Computed values

We ran r2SCAN on Sn at the Σ7 (321)[-111] symmetric tilt grain boundary in fcc Ir (1.21 solute atoms per nm²) (remark: this method missed its lab check) and found that its E_seg at the most stable site (reference: most stable site in bulk Ir, negative = bound) is -0.79 eV.